DFT results

Within WC, Pd₃Ag₂Hg₂ [No. 15] (remark: doubtful: it includes the strain energy of another functional's geometry) is found to have a mixing enthalpy with respect to Immm Pd₃Ag₄ and Immm Pd₃Hg₄ of -65.86 meV per atom.